DFT results

We ran HSE on the (Ti_Si–S_C) defect complex in 4H-SiC (4H polytype, charge +1, spin 1/2, on the quasi-cubic site of C and the quasi-cubic site of Si, about Cs symmetry, nucleus: S with 3 Si at 2.17 to 2.19 Å and 1 Ti at 2.39 Å, part of the defect, 2.39 Å from the atom with the most spin) (remark: not fully relaxed; the isotropic part lacks core polarization) and found that its principal ³³S hyperfine value (smallest in size) is -9.59 MHz, its principal ³³S hyperfine value (middle in size) is -10.2 MHz and its principal ³³S hyperfine value (largest in size) is -10.6 MHz.
We ran HSE on the (S_N–Li_Ga) defect complex in GaN (charge 0, spin 1/2, about Cs symmetry, nucleus: S with 3 Ga at 2.23 to 2.25 Å and 1 Li at 2.25 Å, part of the defect, 3.19 Å from the atom with the most spin) (remark: the isotropic part lacks core polarization) and found that its principal ³³S hyperfine value (smallest in size) is 7.55 MHz, its principal ³³S hyperfine value (middle in size) is 7.69 MHz and its principal ³³S hyperfine value (largest in size) is 18.1 MHz.
We ran HSE on S on O's site next to Sn on Si's site in alpha-quartz SiO2 (P3221) (charge -1, spin 1/2, about C1 symmetry, nucleus: S with 1 Si at 2.04 Å and 1 Sn at 2.49 Å, part of the defect, 2.49 Å from the atom with the most spin) (remark: the isotropic part lacks core polarization) and found that its principal ³³S hyperfine value (smallest in size) is 9.05 MHz, its principal ³³S hyperfine value (middle in size) is 9.21 MHz and its principal ³³S hyperfine value (largest in size) is 103 MHz.